Simulation summary

* alpha-krypton(II) fluoride, at 2 GPa: r²SCAN+D3(BJ) conduction-band effective mass 0.97 m_e
* tetragonal VAgCd2 (space group P4/mmm): PBEsol electronic density of states near the Fermi level (within about 0.4 eV) 0.621 states/eV per atom, maximum local spin moment 2.517 μ_B
* orthorhombic VFeCoAu (space group Pmmm): PET-OMat-S (machine-learned potential) bulk modulus K 141 GPa
* monoclinic In3Ga3S2Te4 (space group Cm): r²SCAN (remark: doubtful: it includes the strain energy of another functional's geometry) formation energy -0.5 eV/atom
* VSn4 (space group I-42m), +2% uniaxial strain along [100]: LDA magnetic moment 0.0 Bohr magnetons per atom
* tetragonal FeNiAl2 (space group P4/mmm): HSE06 volume per atom 12 Å³/atom
* monoclinic Ga4B4As6BiSb (space group Pm): MGGAC conduction-band effective mass 0.17 m_e
* Ag2Cu3 (space group R-3m), on the lattice of Rh2Cu3: PET-OMat-S (machine-learned potential) C44 42.25 GPa, νH 0.382, polycrystalline longitudinal sound velocity 5.041 km/s, transverse acoustic velocity vT in polycrystalline form 2.206 km/s, Debye temperature ΘD from the average sound velocity 315.9 K
* Pb2CuWO6 (space group C2/m): MS2 magnetic moment 0.1 Bohr magnetons per atom
* monoclinic VAu4 (space group C2/m), +3.6% shear strain between [010] and [100]: HSE06 electronic density of states near the Fermi level (within about 0.4 eV) 0.230 states/eV per atom, strain-induced change in total energy 4.494 meV/atom, τ 2.295 GPa
* Er3PbB (space group Pm-3m): r²SCAN computed Eg 0.0 eV
* Ba2AuCuBi2 (space group P-6m2), at 6 GPa: r²SCAN volume per atom 29 Å³/atom